First-principles data

According to r2SCAN, Mg₂Sr₂BaAs₄ (space group C2/m, no. 12) has a mixing enthalpy with respect to C2/m Ba₃Mg₂As₄ and C2/m Sr₃Mg₂As₄ of 21.84 meV per atom.